r2SCAN gives a copper substitutional on zinc in zinc selenide (net charge -1 e) (remark: such values missed their lab check, which had only other elements) a mean initial-state Se 3d binding energy shift of 4 atoms at 2.4 Å from the defect centre, relative to the pristine crystal of -0.61 eV and a mean initial-state Zn 2p binding energy shift of 11 atoms at 4.0 Å from the defect centre, relative to the pristine crystal of -0.39 eV.